Calculated properties

magnesium boron nitride (Mg3BN3) in P4/mmm, +1.2% [001] uniaxial strain by GGA-PBEsol (remark: without LO-TO splitting) -> highest phonon wavenumber at q = 0 (without LO–TO splitting) 1731 cm-1
CsTlTe in P3m1 by LDA -> harmonic average of the effective mass of holes over crystal directions 1.106 m₀
titanium arsenide (TiAs) in P63/mmc, +4.5% [11-20] uniaxial strain by r²SCAN -> computed VBM–CBM gap 0.0 eV
pyrite-type lead dioxide by GGA-PBEsol -> lowest zone-center optical phonon frequency (negative if imaginary) -34.77 cm-1
ZrIr2Ga in I4/mmm by r²SCAN -> atomic volume 16 Å³/atom
potassium tellurate (K2TeO4) in I4/mmm, using the Rb2TeO4 cell parameters by HSE -> computed VBM–CBM gap 2.7 eV
Cd4HgSTe4 in R3m by r²SCAN -> lowest zone-center optical phonon frequency (negative if imaginary) 17.57 cm-1
chalcopyrite copper gallium diselenide in I-42d, +0.75% biaxial strain parallel to (110) by HSE -> computed VBM–CBM gap 1.3 eV [expt.: unstrained CuGaSe2 (chalcopyrite, I-42d): band gap 1.68 eV (300 K)]
Ba3Pd3Zn3GaSi2 in Cm by MACE-MPA-0 (machine-learned potential) (remark: without LO-TO splitting) -> highest phonon wavenumber at q = 0 (without LO–TO splitting) 274 cm-1
LiHfPtIn in F-43m by r²SCAN -> formation energy from the elements -0.8 eV/atom
Sc3AlN4 in Pm-3m, at 15 GPa by r²SCAN -> atomic volume 10 Å³/atom
BeSe in P42/mnm, +1% uniaxial strain along [001] by SCAN -> computed smallest direct gap 3.706 eV [expt.: unstrained BeSe (zincblende, F-43m): smallest direct gap 5.5 eV (direct gap at zone centre)]
BaZrAg in P4/nmm by HISS+SOC -> atomic volume 32 Å³/atom
MgBeSn2P2As2 in P1 by GGA-PBEsol (remark: doubtful) -> static dielectric constant 14
KVBrCl5 in Imm2 by LDA -> formation energy from the elements -1.5 eV/atom
In3N2 in R-3m by HSE06+D3(BJ) -> atomic volume 15 Å³/atom